compound & case & method & remark & log10 of the rate constant of crossing the barrier in s⁻¹ (100 °C) & log10 of the rate constant of crossing the barrier in s⁻¹ (200 °C) & log10 of the rate constant of crossing the barrier in s⁻¹ (300 °C) & log10 of the rate constant of crossing the barrier in s⁻¹ (400 °C) \\
\hline
hydroxylated (101) surface of α-cristobalite SiO2, 4.9 OH nm⁻², all single silanols & reaction O-Si(OEt)3* → O-SiH(OEt)2* + MeCH=O (β-hydride elimination; following O-H* + Si(OEt)4 → O-Si(OEt)3* + EtOH; the grafted Si is bonded to one O of the surface), 1.63 nm² cell & transition-state theory on RPBE//r²SCAN+rVV10 & not checked against measurements & -25.7 & -17.5 & -12.2 & -8.4 \\